Computed values

Compound; Space group; Case; Theory; Remark; Result
rhombohedral perovskite AlLaO3; -; F_{O}-V_{La} associate, ground-state configuration in each charge state; hybrid DFT (HSE06); "rough, as the host's stress is far from linear; not checked against measurements"; "relaxation volume ΔV_rel of the -1 charge state, Fermi energy at the valence band edge -0.3 Å^3; relaxation volume in charge state -1 with the Fermi level at the conduction band minimum 1.1 Å^3"
α-Al2O3; -; La_{Al}-Si_{Al} associate, ground-state configuration in each charge state; DD-r2SCAN; "the pair may not be bound; not checked against measurements"; "relaxation volume ΔV_rel of the +2 charge state, Fermi energy at the valence band edge 16.2 Å^3; relaxation volume in charge state +2 with the Fermi level at the conduction band minimum 32.3 Å^3"
ordered Hf0.5Zr0.5O2; Pc; Ta_{Hf}-O_{i} associate, atomically ordered alloy, global-minimum geometry for each charge state q; hybrid DFT (HSE06); not checked against measurements; "relaxation volume ΔV_rel of the +1 charge state, Fermi energy at the valence band edge 3.0 Å^3; relaxation volume in charge state +1 with the Fermi level at the conduction band minimum 4.7 Å^3; gradient of formation energy against tensile biaxial strain, (001) plane, charge +1, p-type limit (EF at VBM) 30 meV/%; formation energy change per unit tensile strain under [100] uniaxial stress, q = +1, EF at the valence band maximum -30 meV/%"
β-Ga2O3; C2/m; Ti on Ga's site next to Zn on Ga's site, in its lowest form at each charge; hybrid DFT (HSE06); not checked against measurements; "relaxation volume of the defect with charge 0 4.7 Å^3; slope of the defect formation energy versus biaxial strain in the (001) plane (tensile positive) for charge state 0 -76 meV/%; strain derivative of the defect formation energy under uniaxial tension along [100], charge state 0 -16 meV/%"